DFT results

According to hybrid DFT (HSE06), a C vacancy near the interface of nitrided SiO2 on the polar faces of 4H-SiC (6.4 Å into the 4H-SiC from interface 1, the Si face, (0001), of 4H-SiC against nitrided SiO2, at a site bonded to 4 Si) (remark: one site in one model) has a total spin moment in charge state -1 of 1 Bohr magnetons, a closest Si–Si distance across the vacancy at charge -1 of 2.50 Å and a max. Hirshfeld spin per atom (Si, q = -1) of 0.20 Bohr magnetons.
At the r2SCAN ΔSCF on r2SCAN+rVV10 geometries level, a C atom (bonded to 2 C and 2 Co) of intact adsorbed dicobalt hexacarbonyl tert-butylacetylene on bare monoclinic ZrO2(-111) (coverage 0.75 per nm²) (remark: its lab check passed, but had no case like this; at best metastable, as a reacted form is lower; less sure, as electrons probably drifted into a level that the hole pulls down) shows an E<sub>B</sub>(C 1s) (adsorbate-free surface E<sub>vac</sub> = 0, calibrated to one experimental line) of 288.99 eV.
According to RPBE//rev-vdW-DF2, CH3O adsorbed on Ru(0001) precovered with 3.1 Me-amd per nm² (1.59 nm² cell, Me-amd: N,N'-dimethylacetamidinate) (remark: the same calculation in rev-vdW-DF2 missed its lab check on clean surfaces) has a ΔE<sub>f</sub> (vs. CH<sub>4</sub>(g), H<sub>2</sub>O(g), H<sub>2</sub>(g)) of 2.58 eV.
At the DFT (r2SCAN) level, He trapped at a vacancy of Ir in IrO2 (space group P42/mnm) (He next to 6 O) shows a closest He-O contact of 2.07 Å and a d(He–V_Ir) with the vacancy at the nearest ideal Ir site of 0.00 Å.
At the PBEsol on HSE06 geometries level, the vacancy-S pair (V<sub>Ga</sub>–S<sub>As</sub>) in AsGa (charge -1, spin 1/2, about Cs symmetry, nucleus: Ga with 4 As at 2.46 to 2.50 Å, 2.47 Å from the atom with the most spin, mean of 2 alike) (remark: the isotropic part lacks core polarization) shows an isotropic hf interaction constant a of ⁶⁹Ga of 38.2 MHz and a ⁶⁹Ga anisotropic hyperfine parameter b (A∥ = a + 2b) of 8.35 MHz.
According to rev-vdW-DF2, SiH<sub>4</sub>(ads) on F-precovered Ir(211) with an F areal density of 12.8 × 10^14 cm⁻² (in-plane cell area 1.09 nm²) (remark: the layer rearranges into a higher form than its reference, and a lower one may exist; a pose with a barely broken bond is lower; an adsorbed state may be short-lived; it may split as it lands) has a shortest Si–Ir bond length between adsorbate and surface of 2.42 Å, a shortest H–Ir bond length between adsorbate and surface of 1.64 Å and a longest silicon-hydrogen bond length in the adsorbate of 1.89 Å.
According to hybrid DFT (HSE06), Pt on Ti's site in rutile TiO2 (space group P42/mnm) (net spin 0 μB at charge 0 and 1 μB at charge -1) (remark: depends on the cell's size) has a (0/−1) defect level above the top of the valence band of 2.88 eV and a (0/−1) defect level below the bottom of the conduction band of 0.54 eV.
According to DFT (r2SCAN), an In atom (bonded to 6 O at 2.13 to 2.36 Å) in amorphous oxide of In and Ga in the atomic ratio 2:1 (defect-free, melt-quenched sample 5) (remark: such values missed their lab check, which had only other elements; a learned potential made the glass; the sign means little, as η is near 1) has an indium-115 quadrupolar coupling C_Q of -134 MHz and an electric field gradient asymmetry parameter of 0.92.